## Cd$_3$Zn$_4$S$_7$ (space group #8), neutral native sulfur interstitial, periodic cell with 28 atoms
r2SCAN+D3(BJ)-ATM results
theoretical largest E$_g$ near the Fermi energy: 1.964 eV
theoretical highest occupied to lowest unoccupied eigenvalue gap: 1.964 eV